We ran HSE06 on r2SCAN geometries on a Zn atom (bonded to 5 O; 2.48 Å from the defect) at interstitial H (charge -1; as a hydroxyl; nearest metals Ga at 2.4 Å, Zn at 2.5 Å, In at 3.1 Å, Ga at 3.4 Å and Zn at 3.6 Å) in low-density amorphous InGaZnO4 (5.53 g/cm³) (remark: such values missed their lab check; a learned potential made the glass; metals trap two of the electrons, and in HSE06 such forms are almost never as stable as charge +1; includes a lasting rearrangement of the glass) and found that its ⁶⁷Zn quadrupole coupling C_Q (eQV_zz/h) is -17.7 MHz.